Within PBEsol+SOC, Na3MnO4 in I-42m is found to have a magnetization M of 0.25 μ_B/atom.

tetragonal Ge2MnPtSr in No. 119 was studied in MN15-L, where its magnetization M equals 0.79 μ_B/atom.

Within MS1, orthorhombic GaHf3MnSb2Zr2 in No. 38 (ferromagnetic (100) planes stacked antiferromagnetically) is found to have a magnetization M of 0.00 μ_B/atom.

monoclinic NbTe4Ti2 in No. 12 (+1.5% (001) biaxial strain) was studied in DFT-r2SCAN, where its magnetization M equals 0.36 μ_B/atom.

Fe14AlSn in Cmmm (+2% biaxial strain in the (010) plane) was studied in DFT-r2SCAN, where its magnetization M equals 2.31 μ_B/atom.

Within DFT-r2SCAN, Fe3Pd5 in P4/mmm (-2.4% uniaxial strain along [100]) is found to have a magnetization M of 1.38 μ_B/atom.

spinel nickel germanate ([110] axis strained uniaxially by +1.5%) was studied in vdW-DF2, where its magnetization M equals 0.57 μ_B/atom.

tetragonal Ga2MnPt in No. 123 was studied in WC (remark: not the ground state), where its magnetization M equals 0.54 μ_B/atom.

Within DFT-PBEsol, triclinic As2Fe3O8 in No. 2 is found to have a magnetization M of 0.92 μ_B/atom.

trigonal HfReSe3Te in No. 156 was studied in DFT (LDA), where its magnetization M equals 0.12 μ_B/atom.

hexagonal Co5Ir in No. 189 (under +1.2% shear between [1-100] and [0001]) was studied in DFT-r2SCAN, where its magnetization M equals 1.62 μ_B/atom.

Within SOGGA, trigonal Al2C2FeV3 in No. 156 (-1% (0001) biaxial strain) is found to have a magnetization M of 0.22 μ_B/atom.

tetragonal rutile vanadium dioxide ([110] axis strained uniaxially by -1.5%) was studied in HSE12, where its magnetization M equals 0.33 μ_B/atom.

Within SCAN, trigonal IrMo2O6 in No. 164 (10 GPa) (remark: not the ground state) is found to have a magnetization M of 0.43 μ_B/atom.

Within DFT-HSE06, orthorhombic HfMn2O8Te in No. 65 (ferromagnetic (001) planes stacked antiferromagnetically) is found to have a magnetization M of 0.00 μ_B/atom.

Within TASK, LiRuBi2O6 in R3 (remark: not the ground state) is found to have a magnetization M of 0.30 μ_B/atom.